| formula | system | method | remark | result |
|---|---|---|---|---|
| silicon (100) (clean p(2×2) buckled-dimer starting surface, added fluorine coverage 13.5 nm⁻²) | one impact of a neutral 25 eV Ar atom, incident along the normal, aimed at a point 0.1 Å from the highest atom, which is F, on a line that passes 0.10 Å from F 1.0 Å above the top and 1.01 Å from Si 0.2 Å below the top, slab at 0 K, depths below the host's highest atom, negative above it | r²SCAN molecular dynamics | one trajectory, not a mean | kinetic energy of the projectile at t = 97.8 fs 0.51 eV; kinetic energy of the projectile at t = 176.2 fs 0.36 eV; kinetic energy of the projectile at t = 251.2 fs 0.77 eV; kinetic energy of the projectile at t = 281.2 fs 0.87 eV; kinetic energy of the projectile at t = 341.2 fs 0.86 eV |
| a-SiO2 with an areal Si-CH3 density of 4.1 per nm² | one impact of a neutral 25 eV Xe atom, 0° incidence, line of flight 0.98 Å from a H atom sitting 1.2 Å above the top and 1.54 Å from another H atom sitting 1.4 Å above the top, T_slab = 0 K, depths below the topmost host atom (negative above) | r²SCAN molecular dynamics | the total energy wasn't well conserved; one trajectory, not a mean; a learned potential made the glass | kinetic energy of the projectile at t = 77.5 fs 8.87 eV; kinetic energy of the projectile at t = 226.7 fs 3.95 eV; kinetic energy of the projectile at t = 437.9 fs 1.23 eV; kinetic energy of the projectile at t = 639.8 fs 0.79 eV; kinetic energy of the projectile at t = 882.4 fs 0.90 eV |